Calculated properties

compound; space group; case; method; remark; result
silicon; -; Se at a substitutional site neighboring Se at a substitutional site, charge +1, spin 1/2, about D3d symmetry, nucleus: Si with 4 Si at 2.35 to 2.36 Å, 4.41 Å from the atom with the most spin, mean of 6 alike; PBEsol on HSE06 geometries; "probably depends on the cell's size; sensitive to the k-mesh"; net spin on the atom (in its Voronoi cell) 0.002 electrons
gaseous CH3OO; -; name: methylperoxyl radical; G0W0@ωB97X-D3(BJ)//ωB97X-D3(BJ); not checked against measurements; "binding energy of occupied level 13 (counted from the highest, with levels of like energy grouped) 22.6 eV; binding energy of occupied level 14 (counted from the highest, with levels of like energy grouped) 23.1 eV; binding energy of occupied level 15 (counted from the highest, with levels of like energy grouped) 27.0 eV; binding energy of occupied level 16 (counted from the highest, with levels of like energy grouped) 27.9 eV; binding energy of occupied level 17 (counted from the highest, with levels of like energy grouped) 36.1 eV; binding energy of occupied level 18 (counted from the highest, with levels of like energy grouped) 37.1 eV"
a single Si adatom on Fe(100); -; -; RPBE; not checked against measurements; adsorption energy from the free atom (negative if bound) -5.227 eV
cubic calcium oxide; Fm-3m, cubic; pure shear stress on the (111) plane in the [11-2] direction; r²SCAN; -; "strain energy (at 1.4% shear strain) 0.7 meV/atom; strain energy (at 3.5% shear strain) 4.4 meV/atom; strain energy (at 7% shear strain) 17.9 meV/atom; strain energy (at 10.5% shear strain) 40.3 meV/atom; strain energy (at 14% shear strain) 71.1 meV/atom; strain energy (at 17.5% shear strain) 109.7 meV/atom"
V_S with NH added near the interface between amorphous HfO2 and monolayer MoS2; -; located in the single layer of MoS2, 1.5 Å off interface #1; HISS; "one site in one model; the passivant doesn't stay bonded at the defect; includes a wider rearrangement of the stack; the same calculation in HSE06 missed its lab check"; "transition level above valence band of monolayer MoS2 (+2/+1) 0.08 eV; transition level above valence band of monolayer MoS2 (+1/0) 0.61 eV"
Ga2O3 (amorphous); -; "Ga atom (neighbours O at 1.81, 1.85, 1.87 and 1.88 Å; nearest metal Ga at 2.81 Å; 2.11 Å from the defect) at an O vacancy (charge +2; the missing O was bonded to 3 Ga; nearest metals Ga at 2.1 Å, Ga at 2.2 Å, Ga at 3.0 Å, Ga at 3.1 Å and Ga at 3.3 Å)"; HSE06 on r2SCAN geometries; "such values missed their lab check; a learned potential made the glass"; "quadrupole coupling C_Q of ⁷¹Ga -17.7 MHz; field-gradient asymmetry η 0.82"
a-InGaZnO (In:Ga:Zn = 2:1:3); -; "O atom (bonded to 1 Ga and 2 Zn; to 1 Ga and 3 Zn without the defect; 1.62 Å from the defect) at interstitial H (charge -1; as a hydroxyl; nearest metals Zn at 2.4 Å, Ga at 2.5 Å, Ga at 2.5 Å, Ga at 2.6 Å and Zn at 3.3 Å)"; r²SCAN; "such values missed their lab check; a learned potential made the glass; metals trap two of the electrons, and in HSE06 such forms are almost never as stable as charge +1; includes a lasting rearrangement of the glass"; "quadrupole coupling C_Q of ¹⁷O -3.72 MHz; field-gradient asymmetry η 0.86"
rhombohedral perovskite lanthanum aluminate; -; P in an interstitial position; DD-RSH-CAM; -; "distance from the P atom to its nearest neighbour, O (charge +5) 1.50 Å; distance from the P atom to its nearest neighbour, O (charge +3) 1.56 Å; distance from the P atom to its nearest neighbour, O (charge +1) 1.70 Å; distance from the P atom to its nearest neighbour, O (charge -1) 1.63 Å"
tetragonal (P42/nmc) Hf0.5Zr0.5O2 with Ga on 3.12% of the cation sites and P on 3.12% of the cation sites; -; stress-free, one quasi-random Hf15Zr15GaPO64 cell; r²SCAN; "the same calculation in r2SCAN+rVV10 missed its lab check; the tetragonal cell is distorted, and is tetragonal only on average; linear only in small fields"; "mean static permittivity (at fixed strain) 40.2; lowest principal static permittivity (at fixed strain) 21.3; middle principal static permittivity (at fixed strain) 46.5; highest principal static permittivity (at fixed strain) 52.8"
(Ca, Hf)-codoped w-AlN with Ca on 8.33% and Hf on 8.33% of cation sites; -; (0001) thin film, in-plane biaxial strain +2%, one Al40Ca4Hf4N48 quasirandom supercell, homogeneous ferroelectric switching along the path through the planar h-BN-like configuration; GGA-PBEsol; "the same calculation in r2SCAN+rVV10 missed its lab check; real films switch at far lower fields"; "intrinsic coercive field from the path's steepest slope (forward) 20.1 MV/cm; intrinsic coercive field from the path's steepest slope (backward) 19.2 MV/cm"
gas-phase formation of VO(NH2NH)Cl2 and HCl from VOCl3 and N2H4 by protonolysis; -; -; transition-state theory with Eckart tunneling on PBE0-D3(BJ)//ωB97X-D3(BJ); "the same calculation in ωB97M-V missed its lab check on rates; overstated, as the saddle lies below the reactants"; "log10 of the rate constant in cm³ molecule⁻¹ s⁻¹ (100 °C, high-pressure limit) -12.3; log10 of the rate constant in cm³ molecule⁻¹ s⁻¹ (200 °C, high-pressure limit) -13.0; log10 of the rate constant in cm³ molecule⁻¹ s⁻¹ (300 °C, high-pressure limit) -13.4; log10 of the rate constant in cm³ molecule⁻¹ s⁻¹ (400 °C, high-pressure limit) -13.6"
aluminum nitride; -; Ga substitutional on Al neighboring a vacancy on the N sublattice, charge +2, spin 1/2, about Cs symmetry, nucleus: Ga with 3 N at 1.89 to 1.90 Å, part of the defect and with the most spin; DD-PBE0 on HSE06 geometries; the isotropic part lacks core polarization; "isotropic ⁶⁹Ga hyperfine coupling a 152 MHz; axial ⁶⁹Ga hyperfine coupling b (A∥ = a + 2b) 40.2 MHz"
polar o-HfO2 co-doped on the cation sublattice with Si (6.25%) and Ti (6.25%); -; stress-free, single Hf28Si2Ti2O64 special quasirandom structure, collective polarization reversal through the Pbcm intermediate with oxygen crossing the cation planes; LDA; "not checked against measurements; the polar phase is strongly distorted"; "switching barrier 158.8 meV per formula unit; energy of the reversed state relative to the start, with the dopants left in place -1.3 meV per formula unit; spontaneous polarization (half the charge switched along c) 86.7 μC/cm²"
dimerized Si0.5Ge0.5(100)-(2×1) with all dimer atoms singly capped by chlorine; -; "etch step (*Ge)(*Si)GeCl2 + H(g) → (*Si)GeHCl2 + *Ge• (H• breaking the Ge-Ge back bond; once the site has reacted with 1 Cl2), at a site with one Ge that starts bonded to Cl at 2.18, Cl at 2.27, Si at 2.44 and Ge at 2.52 Å, whose 2.52 Å bond breaks, 1.22 nm² cell"; rev-vdW-DF2//r2SCAN+rVV10; "not checked against measurements; includes the strain of a crowded layer; one random arrangement of the alloy"; "adsorption energy before reaction (negative if bound) -0.07 eV; reaction energy (from the separated reactants to the product, at the best site found) -1.94 eV"
ordered Hf0.5Zr0.5O2; Pc, monoclinic; Mg substitutional on Hf neighboring H in an interstitial position, total spin moment of 0 μB in the +1 charge state and 1 μB in the 0 charge state; HISS; "one charge is never the lowest (negative U); one vibration describes it poorly; from an extrapolated curve; such barriers missed their lab check, and real ones can be far lower"; "classical capture barrier from the configuration-coordinate curves (electron capture at charge +1) 0.03 eV; Marcus capture barrier (electron capture at charge +1) 0.00 eV"
N2H4* dissociation to 2 NH2* on the Ir(211) surface covered with 1.8 CH2CHCH2 per nm²; -; slab cell with a surface area of 1.09 nm²; optB88-vdW//rev-vdW-DF2; not checked against measurements; reaction energy (each species adsorbed separately) -2.55 eV